First-principles data

Experiment gives unstrained NbC (phase not stated) a band gap of 0 eV (a metal, no gap). Calculations on NbC (niobium(IV) carbide) [P-6m2] (uniaxial strain ∥ [0001]: +0.8%) with SCAN yield a calculated bandgap of 0.0 eV.
Calculations on Hf2Pd2GaBi [P-4m2] with BLYP yield a mean atomic volume of 22 A^3/atom.
With HSE06, we obtain for LaMn2SiN [Cmcm] (under uniaxial strain of +1.5% in the [100] direction, other dimensions fixed) (remark: doubtful: the k-points may have missed a band edge, or a crossing of bands) a calculated bandgap of 0.2 eV.
With r2SCAN, we obtain for Zr3Pt3Ge2Si [P-62m] a crystallographic density D_x of 11.28 g/cm^3, an average nearest-neighbor distance of 2.624 Å, an a of 6.702 Å, a c lattice constant of 3.905 Å and a mean Pt-site bond distance (CN = 12) of 2.872 Å.
Calculations on Pd2PTe3 [P-3m1] with r2SCAN yield a formation energy of -0.2 eV atom⁻¹.
Calculations on Cs2Cu2HfSe4 [C2] with HSE06 yield a crystallographic density D_x of 5.348 g/cm^3, an average nearest-neighbor distance of 2.678 Å, an a of 12.16 Å, a b-axis length of 12.36 Å, a c lattice constant of 7.972 Å and an angle between the a and c axes of the conventional cell of 113.2 degrees.
Calculations on AuScTe2 [I-42d] with SevenNet-l3i5 (machine-learned potential) yield an elastic stiffness c44 of 8.35 GPa, a Poisson's ratio (Hill) of 0.444, a longitudinal sound speed in the polycrystalline material of 3.104 km s⁻¹, a speed of sound (shear waves, polycrystal) of 0.987 km s⁻¹ and a Debye temperature (elastic) of 103.1 K.
With rVV10, we obtain for C52H46Se4 [P-1] a calculated bandgap of 1.7 eV.